{"formula": "orthorhombic SiBr3F", "sg": "Pnma", "xc": "r2SCAN+D4", "calculated least direct gap [eV]": 5.08}
{"formula": "tetragonal RaMn2ThO6", "sg": "P4/mmm", "xc": "r2SCAN+U", "density [g/cm³]": 8.79, "energy above competing phases [meV/atom]": 76, "states at Fermi level [per eV per atom]": 0.12}